compound	case	method	remark	work function of the unfunctionalized surface [eV]
bare (111)-oriented copper surface	ordered monolayer of the thiol C6HF5S (R-SH → RS* + ½ H2, R = pentafluorophenyl), surface density 3.64 molecules per nm², 2 in each cell	rev-vdW-DF2	not checked against measurements	5.08